DFT results

When Ag₂PbTiS₂Se₂ (space group C2) (on the lattice of Ag2PbSnS2Se2) is calculated with DFT (r2SCAN), the calculated VBM–CBM gap is 0.61 eV.